Computed values

* rhombohedral In4N2PAs (R3m): r2SCAN meta-GGA unit-cell edge length a 3.862 Å, lattice parameter c 38.76 Å
* triclinic Rb2B2Se7 (P-1), Al at the B position, 1 out of 8: HSE06 hybrid DFT unit-cell edge length a 7.531 Å, b-axis length 9.045 Å, lattice parameter c 11.46 Å, ⟨d⟩ from the doped site to its 4 NNs 2.379 Å, relative change in volume per atom 1.675 %